DFT results

formula	case	theory	remark	result
pristine Mo(110)	ordered monolayer of the alkyne C10H18 (R-C≡CH → RCC* + ½ H2, R = octyl), 4.09 molecules per nm², 2 per cell	optB88-vdW on rev-vdW-DF2 geometries	this kind of calculation missed its lab check; such changes were mostly too negative; noisy by about 0.05 eV	work function change upon coating -0.82 eV
pristine Cu(111)	ordered monolayer of the phosphonic acid C18H39O3P (R-PO(OH)2 → RPO3H* + ½ H2, R = octadecyl), 5.21 molecules per nm², 2 per cell	r2SCAN+rVV10 on rev-vdW-DF2 geometries	this kind of calculation missed its lab check; such changes were mostly too negative	work function change upon coating -1.10 eV
bare monoclinic HfO$_{2}$(-111) substrate	ordered monolayer of the phosphonic acid C6H6F9O3P (R-PO(OH)2 → RPO3H* + H*, R = 1H,1H,2H,2H-perfluorohexyl, H* on a surface anion), 3.44 molecules per nm², 3 per cell	r2SCAN+rVV10 on rev-vdW-DF2 geometries	this kind of calculation missed its lab check; such changes were mostly too negative	surface-dipole contribution to the work function change on coating (vacuum-level step, no band bending) 0.12 eV
clean (0001) facet of α-phase Al$_{2}$O$_{3}$	ordered monolayer of the thiol C11H22S (R-SH → RS* + H*, R = undec-10-enyl, H* on a surface anion), 5.11 molecules per nm², 1 per cell	BEEF-vdW on rev-vdW-DF2 geometries	this kind of calculation missed its lab check; such changes were mostly too negative	surface-dipole contribution to the work function change on coating (vacuum-level step, no band bending) 0.96 eV
pristine W(110)	ordered monolayer of the thiol C2H6S (R-SH → RS* + ½ H2, R = ethyl), 4.72 molecules per nm², 1 per cell	optB88-vdW on rev-vdW-DF2 geometries	this kind of calculation missed its lab check; such changes were mostly too negative; noisy by about 0.05 eV	work function change upon coating -2.07 eV
α-quartz SiO2(0001) with 9.7 geminal silanols per nm²	ordered monolayer of the aminosilane C16H21NSi (O-H* + R-SiMe2(NMe2) → O-SiMe2R* + HNMe2, R = biphenyl-4-yl), 1.95 molecules per nm², 2 per cell	optB88-vdW on rev-vdW-DF2 geometries	this kind of calculation missed its lab check; such changes were mostly too negative	surface-dipole contribution to the work function change on coating (vacuum-level step, no band bending) -0.79 eV
pristine Co(0001)	ordered monolayer of the sulfonic acid C12H26O3S (R-SO3H → RSO3* + ½ H2, R = dodecyl), 3.17 molecules per nm², 1 per cell	rev-vdW-DF2	this kind of calculation missed its lab check; such changes were mostly too negative	work function change upon coating -0.12 eV